PET-MAD-S 1.6 (machine-learned potential) predicts that ScInO3 [P63/mmc] has an average volume per atom of 13.0 Å³/atom. PET-OMat-S (machine-learned potential) gives ordered ScAl0.5Ga0.5O3 [#8] (-2.4% biaxial strain in the (010) plane) an energy relative to the unstrained structure of 14.40 meV/atom and a mean in-plane stress (negative in compression) of -8.667 GPa. PBEsol predicts that CaPdO2 [#123] has a density ρ of 5.921 g/cm³, an average distance from each atom to its closest neighbor of 2.135 Å, a unit-cell parameter a of 4.000 Å, a cell parameter along the c axis of 3.128 Å and an average distance from the Ca site to its 4 nearest neighbors of 2.539 Å. PBEsol predicts that Al3GaTe4 [I422] (at 1.5 GPa) has a relative volume change of -4.223 %.